| crystal | space group | system | functional | largest persistent d-electron local moment in the paramagnet [Bohr magnetons] | instantaneous d-shell moment (maximum over sites) [Bohr magnetons] |
|---|---|---|---|---|---|
| HfFeIr2Co2Ga2 | P-4m2 | Hf_{Ir}^{0}, 32-atom supercell | PBEsol+DMFT | 2.402 | 2.656 |